Computed values

Task: estimate the r2SCAN result for an O atom (bonded to 1 In, 1 Ga and 2 Zn; to 1 In, 1 Ga and 1 Zn without the defect; 3.05 Å from the defect) at an O vacancy (charge 0; the missing O was bonded to 1 In and 2 Zn; nearest metals Zn at 1.6 Å, In at 1.8 Å, Zn at 2.1 Å, Zn at 3.8 Å and In at 4.0 Å) in reduced-density amorphous InGaZnO4 (ρ = 5.24 g cm⁻³) (remark: not checked against measurements; a learned potential made the glass; with the core hole its sign may differ).
Answer: O 1s binding energy shift without final-state effects, relative to the O average in the defect-free film 0.10 eV and ΔE_B(O 1s, initial state) with respect to the same site in the defect-free cell 0.26 eV